Calculated properties

Nb₄C₃N [P6̄m2], W atom occupying a Nb lattice site (next to 6 C), doped with 25% tungsten by LDA (VWN) → density of states within about 0.4 eV of the Fermi level 0.528 states/eV per atom
Hf₃ZnN [Cmcm], neutral Zn interstitial, 30-atom supercell by r²SCAN+rVV10 → density of states within about 0.4 eV of the Fermi level 0.494 states/eV per atom
Ga₃AlN₃As [P3m1] by GGA-PBE (remark: doubtful) → density of states within about 0.4 eV of the Fermi level 0.109 states/eV per atom
ZnCd3Te4 [Pm-3m] by PBE+D3(BJ) → density of states within about 0.4 eV of the Fermi level 0.387 states/eV per atom
AuAg₉InBi [Amm2] by r²SCAN → density of states within about 0.4 eV of the Fermi level 0.270 states/eV per atom
TiMo₃CN₃ [P3m1] by LDA → density of states within about 0.4 eV of the Fermi level 0.450 states/eV per atom
Ge₃Si₂C [P3m1] by GFN1-xTB (tight binding) → density of states within about 0.4 eV of the Fermi level 0.095 states/eV per atom
Ta₂F [Fmmm], C atom occupying a F lattice site, substituted fraction x = 1/12 by r²SCAN+D3(BJ)-ATM → density of states within about 0.4 eV of the Fermi level 0.638 states/eV per atom
BaSrTa2O6 [P4/mmm], neutral O vacancy (site 3 of 3), 30-atom cell by GGA-PBEsol → density of states within about 0.4 eV of the Fermi level 0.243 states/eV per atom
Ta2WCN2 [Pm] by LAK → density of states within about 0.4 eV of the Fermi level 0.134 states/eV per atom
Pt₆LiPd₃ [Pm] by LAK → density of states within about 0.4 eV of the Fermi level 1.087 states/eV per atom
Ir₂Rh₃NiAl₆ [Pmmm] by GGA-PBE → density of states within about 0.4 eV of the Fermi level 0.383 states/eV per atom
Hf₆ZrInN₈ [Fm3̄m] by GGA-PBE → density of states within about 0.4 eV of the Fermi level 0.296 states/eV per atom
Sr₃Nb₂TiO₉ [P3̄m1], neutral Nb vacancy, 30-atom supercell by GGA-PBEsol → density of states within about 0.4 eV of the Fermi level 0.201 states/eV per atom
NbW₃Se₈ [Pmm2], Bi atom occupying a W lattice site (site 3 of 3), substituted fraction x = 1/6 by LDA → density of states within about 0.4 eV of the Fermi level 0.448 states/eV per atom
TaSiAs [P4/nmm] by GGA-PBE → density of states within about 0.4 eV of the Fermi level 0.256 states/eV per atom